Ir(111)-(2×2) with 0.25 ML of O in fcc sites, surface Ir atom (bonded to 9 Ir, and to C of the adsorbate; 1.1 Å below the adsorbate-free surface's top heavy atom) beside reacted COS (split into CO (on Ir) and S (on Ir)), surface coverage 0.98 nm⁻² / PBEsol ΔSCF on r²SCAN+rVV10 geometries (remark: its lab check passed, but had no case like this; other products may be lower) / binding energy Eb of the iridium 4f7/2 level with respect to the Fermi energy after calibration to one experimental line 60.88 eV / ΔBE(Ir 4f7/2) vs. the substrate peak 0.07 eV